LDA gives the Hg$_{2}$SeTe (100) surface (space group P-4m2) (film 11.2 angstroms in thickness) an electron affinity (EA) of 4.83 eV.